Simulation summary

## tellurium-doped 3C-SiC (F-43m) with [Te_Si] = 7.6×10²⁰ cm⁻³ (1.56% of that sublattice), neutral dopants on a regular lattice, r2SCAN cell of the dopant-free crystal, SOC off
LAK on r²SCAN geometries results
remark: the same calculation in HSE06 missed its lab check
Fermi energy measured from the top of the valence band: 2.593 eV
m*_opt (electrons): 0.387 m0
bare plasma energy: 2.32 eV

## ZnO (space group P63mc) doped with 2.6×10²¹ cm⁻³ Br (6.25% of the O sublattice), neutral dopants on a regular lattice, r2SCAN cell of the dopant-free crystal, SOC off
r2SCAN meta-GGA results
remark: the same calculation in HSE06 missed its lab check; the Fermi level is uncertain
Fermi energy measured from the top of the valence band: 2.902 eV
absorption-edge blueshift: 1.899 eV

## InGaZnO4:Al (R3m) at a doping concentration of 4.9×10²⁰ cm⁻³ (4% of Zn replaced), gallium and zinc occupying different crystal layers, neutral dopant superlattice, r2SCAN cell parameters of the undoped host, SOC excluded
TASK on r²SCAN geometries results
remark: the same calculation in HSE06 missed its lab check
Fermi energy measured from the top of the valence band: 3.376 eV
absorption-edge blueshift: 0.714 eV
m*_opt (electrons): 0.370 m0
bare plasma energy: 1.35 eV

## In2O3 (cubic, Ia-3) with 6.25% Sn occupancy of the In sublattice (1.9×10²¹ cm⁻³), neutral dopant in a periodic supercell, site coordinated by 6 O, undoped r2SCAN lattice parameters, site symmetry -3, without SOC
LAK on r²SCAN geometries results
remark: the same calculation in HSE06 missed its lab check; another form is close in energy, and other methods may prefer it
Fermi energy measured from the top of the valence band: 3.517 eV
absorption-edge blueshift: 1.628 eV
m*_opt (electrons): 0.462 m0
bare plasma energy: 2.39 eV

## Ta-doped SnO2 (P42/mnm, 4.17% of Sn sites substituted, 1.1×10²¹ cm⁻³), neutral dopants on a regular lattice, r2SCAN cell of the dopant-free crystal, SOC off
r2SCAN meta-GGA results
remark: the same calculation in HSE06 missed its lab check; the Fermi level is uncertain
Fermi energy measured from the top of the valence band: 3.146 eV
absorption-edge blueshift: 1.552 eV

## 3C-SiC (F-43m) with P on 1.56% of the Si sites (7.6×10²⁰ cm⁻³), periodic array of neutral dopants, at the undoped r2SCAN lattice, no spin-orbit coupling
TASK on r²SCAN geometries results
remark: the same calculation in HSE06 missed its lab check
Fermi energy measured from the top of the valence band: 2.403 eV
m*_opt (electrons): 0.324 m0
bare plasma energy: 1.79 eV

## rhombohedral InGaZnO4 (R3m) with W substituting for 11.1% of the In (1.4×10²¹ dopants per cm³), non-SOC calculation, crystal with distinct Ga and Zn layers, ordered array of charge-neutral dopants, local symmetry C_s, undoped lattice constants from r2SCAN
HSE06 on r²SCAN geometries results
remark: this method missed its lab check; dopant states pin the Fermi level, so the carrier count is an estimate
Fermi energy measured from the top of the valence band: 3.535 eV
absorption-edge blueshift: 0.541 eV

## 3C-SiC (space group F-43m) doped with 1.8×10²¹ cm⁻³ As occupying 3.7% of the Si sites, neutral dopants on a regular lattice, r2SCAN cell of the dopant-free crystal, SOC off
LAK on r²SCAN geometries results
remark: the same calculation in HSE06 missed its lab check
Fermi energy measured from the top of the valence band: 2.768 eV
m*_opt (electrons): 0.391 m0
bare plasma energy: 2.51 eV